| crystal | space group | theory | remark | result |
|---|---|---|---|---|
| SrCl2 (111) on an InP (100) substrate, lattice match 4 | - | r2SCAN+rVV10 | - | work of separation 0.321 J/m²; shortest distance across 2.80 Å; interface dipole -0.153 eV |
| MgSnP2 | I-42d | r²SCAN | - | strain at the best match to Si(001) that keeps its symmetry 7.7 %; strain at the best simple match to Si(001) that keeps its symmetry 7.73 %; strain at the best simple match to Si(001) 7.7 % |
| Mg (0001)/ML MoS2 | - | r2SCAN+rVV10 with HSE06 band edges | this method failed a lab check: a barrier's change between two contacts, against spectra | electron barrier 0.401 eV; hole barrier 1.68 eV |
| (010) fergusonite YNbO4 surface | - | r²SCAN | - | ionization potential 7.8 eV |
| ScB2 (11-20) on a Cu (100) substrate, lattice match 3 | - | r2SCAN+rVV10 | - | work of separation 3.42 J/m²; shortest distance across 2.12 Å; contact potential -0.896 eV |
| film of TiAl (101) on Ta2C (0001) (anti-CdI2 type) | - | r2SCAN+rVV10 | - | work of separation 4.52 J/m²; work of adhesion (at most twice the metal's surface energy) 4.09 J/m²; contact angle 0 degrees; spacing 2.39 Å |
| HfSi2 (010)/Lu2WO6 (101) stack | - | r2SCAN+rVV10 with HSE06 band edges | this method failed a lab check: a barrier's change between two metals on one substrate | electron barrier 0.437 eV; hole barrier 4.30 eV |
| Ga2AsP (001) [zincblende (100)] on a SrO (100) substrate | - | r2SCAN+rVV10 | - | work of separation 0.868 J/m²; shortest distance across 1.93 Å; interface dipole 3.08 eV |
| monolayer HfSe3 stacked on monolayer MoSi2N4 | - | r2SCAN+rVV10 with HSE06 band edges | this method failed a lab check: barrier for holes | hole barrier from the lower sheet into the upper -0.303 eV |
| BaGeO3 (001) deposited on GaP (110) | - | r2SCAN+rVV10 with HSE06 band edges | - | valence offset (film less substrate) -3.36 eV; conduction offset (film less substrate) -0.0642 eV |
| NbSb2 (001) on an YVO4 (110) substrate | - | r2SCAN+rVV10 | this method failed a lab check: work of separation | work of separation 1.30 J/m² |
| GaN with an amorphous Al0.9Ta0.1O1.6 overlayer | - | r²SCAN | a learned potential made the glass | insulator density 3.60 g/cm³; insulator's optical permittivity 2.79 |